Simulation summary

[AMSET (on r²SCAN's bands)] BiAlSeCl4 (I-4, #82): electron drift mobility in the photodiode = 0.3 cm²/(V s), mobility μ_p of holes in the photodiode material = 0.1 cm²/(V s)
[AMSET (on r²SCAN's bands)] SnSe2 (tin diselenide) (Fdd2, #43): electron drift mobility in the photodiode = 70.2 cm²/(V s), mobility μ_p of holes in the photodiode material = 0.4 cm²/(V s)
[AMSET (on HSE06's bands)] SiSe (Pnma), wavelength: 940, thickness: 600, diameter: 5, bias: 1.2, gap: HSE06, bands: hse06: electron drift mobility in the photodiode = 61.8 cm²/(V s), mobility μ_p of holes in the photodiode material = 26.6 cm²/(V s)
[AMSET (on r²SCAN's bands)] MgO2 (Pa-3): electron drift mobility in the photodiode = 8.6 cm²/(V s), mobility μ_p of holes in the photodiode material = 4.4 cm²/(V s)
[AMSET (on r²SCAN's bands)] Mg3SeS2 (P-3m1), wavelength: 213, thickness: 1200, diameter: 40, bias: 3, gap: HSE06, bands: semilocal: electron drift mobility in the photodiode = 86.1 cm²/(V s), mobility μ_p of holes in the photodiode material = 24.3 cm²/(V s)
[AMSET (on r²SCAN's bands)] pyrite-type tin dioxide, wavelength: 248, thickness: 2000, diameter: 50, bias: 3, gap: HSE06, bands: semilocal, shift: 1.9 (remark: with an input set by hand): electron drift mobility in the photodiode = 186.0 cm²/(V s), mobility μ_p of holes in the photodiode material = 4.0 cm²/(V s)
[AMSET (on HSE06's bands)] Zn2Si2AsP3 (C2, #5): electron drift mobility in the photodiode = 575.3 cm²/(V s), mobility μ_p of holes in the photodiode material = 505.8 cm²/(V s)
[AMSET (on r²SCAN's bands)] ScSbTe3 (Pnma, #62): electron drift mobility in the photodiode = 18.9 cm²/(V s), mobility μ_p of holes in the photodiode material = 26.5 cm²/(V s)
[AMSET (on r²SCAN's bands)] LiSrLaF6 (P3): electron drift mobility in the photodiode = 0.1 cm²/(V s), mobility μ_p of holes in the photodiode material = 0.9 cm²/(V s)
[AMSET (on HSE06's bands)] GeSeS (I2_12_12_1, #24), wavelength: 980, thickness: 1500, diameter: 30, bias: 3, gap: HSE06, bands: hse06: electron drift mobility in the photodiode = 46.0 cm²/(V s), mobility μ_p of holes in the photodiode material = 27.6 cm²/(V s)
[AMSET (on r²SCAN's bands)] Mg2Cd3TeS4 (Cm, #8), wavelength: 670, thickness: 2500, diameter: 30, bias: 5, gap: HSE06, bands: semilocal: electron drift mobility in the photodiode = 175.7 cm²/(V s), mobility μ_p of holes in the photodiode material = 19.9 cm²/(V s)
[AMSET (on r²SCAN's bands)] MgHfO3 (magnesium hafnate) (R3c, #161): electron drift mobility in the photodiode = 12.1 cm²/(V s), mobility μ_p of holes in the photodiode material = 6.4 cm²/(V s)
[a device simulation on DFT inputs] orthorhombic zinc germanium nitride, wavelength: 355, thickness: 2000, diameter: 50, bias: 3, gap: HSE06, bands: semilocal, electron mobility: 390 (remark: with an input set by hand): electron drift mobility in the photodiode = 390.0 cm²/(V s)